DFT results

r2SCAN predicts that Al2Sc2YN5 in C2/m ((001) biaxial strain, ε = -1%) has a longest distance from Sc to its first shell of neighbours of 2.300 Å and a strain normal to the (001) plane of 0.386 %.
r²SCAN+D3(BJ) predicts that ScSe3 in Cmcm (-2.4% [010] uniaxial strain) has a longest distance from Sc to its first shell of neighbours of 2.934 Å and a mean transverse strain of 0.172 %.
PBEsol gives NiCoSc6 in Pmmm a longest distance from Sc to its first shell of neighbours of 3.305 Å.
r2SCAN gives Sc2Cu2Al2InSn in Cmmm (+1.5% biaxial strain in the (100) plane) a longest distance from Sc to its first shell of neighbours of 2.983 Å and a strain normal to the (100) plane of -1.170 %.
r2SCAN gives LaSc2Si4 in Immm a longest distance from Sc to its first shell of neighbours of 2.890 Å.
HSE06 gives ordered GaSc0.5Al1.5N2P in Cm ((001) biaxial strain, ε = +2%) a longest distance from Sc to its first shell of neighbours of 2.128 Å and a strain normal to the (001) plane of -1.364 %.
r2SCAN predicts that Sc3AsSeS in Imm2 ((001) biaxial strain, ε = -0.5%) has a longest distance from Sc to its first shell of neighbours of 2.792 Å and a strain normal to the (001) plane of 0.345 %.
r2SCAN predicts that Zn4Ni2ScY5 in C2/m ((001) biaxial strain, ε = +2%) has a longest distance from Sc to its first shell of neighbours of 3.535 Å and a strain normal to the (001) plane of -1.382 %.
PBEsol predicts that ScTaO4 in Cmmm (+2% uniaxial strain along [010]) has a longest distance from Sc to its first shell of neighbours of 2.198 Å and a mean transverse strain of -0.227 %.
r2SCAN predicts that Ir3Ru3ZrHf2Sc3 in Imm2 ((010) biaxial strain, ε = -1.5%) has a longest distance from Sc to its first shell of neighbours of 2.816 Å and a strain normal to the (010) plane of 1.257 %.
r²SCAN+rVV10 gives ScGeTe4 in Cmc21 (at p = 1.5 GPa) a longest distance from Sc to its first shell of neighbours of 3.076 Å and a change in volume of -4.819 %.
r2SCAN predicts that Ta2ScLuO8 in P2 ((100) biaxial strain, ε = -0.75%) has a longest distance from Sc to its first shell of neighbours of 2.200 Å and a strain normal to the (100) plane of 0.754 %.
r2SCAN predicts that CoTaScSi2 in C2/m ((010) biaxial strain, ε = +1%) has a longest distance from Sc to its first shell of neighbours of 3.416 Å and a strain normal to the (010) plane of -0.896 %.
r2SCAN gives ordered ScTe0.75Se0.25 in Cmmm (-1.2% [100] uniaxial strain) a longest distance from Sc to its first shell of neighbours of 3.136 Å and a mean transverse strain of 0.414 %.
r2SCAN gives Al3In2Sc2N7 in Cm (-2.4% [010] uniaxial strain) a longest distance from Sc to its first shell of neighbours of 2.344 Å and a mean transverse strain of 0.819 %.
HSE06 predicts that Sc2S3 in Fddd (-0.8% [001] uniaxial strain) has a longest distance from Sc to its first shell of neighbours of 2.607 Å and a mean transverse strain of 0.187 %.
r2SCAN gives Bi4Sc2Ba3 in C2/m ((100) biaxial strain, ε = -1.5%) a longest distance from Sc to its first shell of neighbours of 2.998 Å and a strain normal to the (100) plane of 1.212 %.
r2SCAN gives Cu6Sc2Ge in C2/m (+1.5% [100] uniaxial strain) a longest distance from Sc to its first shell of neighbours of 3.465 Å and a mean transverse strain of -0.459 %.
r2SCAN gives ScGe2 in Cmcm ((001) biaxial strain, ε = -0.8%) a longest distance from Sc to its first shell of neighbours of 3.050 Å and a strain normal to the (001) plane of 0.450 %.
r2SCAN gives Al3Ga3ScN7 in Cm (-1.5% [010] uniaxial strain) a longest distance from Sc to its first shell of neighbours of 2.103 Å and a mean transverse strain of 0.367 %.
r2SCAN predicts that CuSc3O in Cmcm has a longest distance from Sc to its first shell of neighbours of 2.262 Å.
r2SCAN gives Sc6Co3AsP2 in C2 (at 2.5 GPa) a longest distance from Sc to its first shell of neighbours of 2.830 Å and a change in volume of -2.095 %.
HSE06+D3 predicts that Sc6S2Se2Te5 in C2/m (remark: doubtful: the result may have an error that comes from the set-up or the analysis) has a longest distance from Sc to its first shell of neighbours of 2.988 Å.
r2SCAN predicts that Sc2FeRu3C2P2 in Cm (+0.8% biaxial strain in the (100) plane) has a longest distance from Sc to its first shell of neighbours of 2.564 Å and a strain normal to the (100) plane of -0.796 %.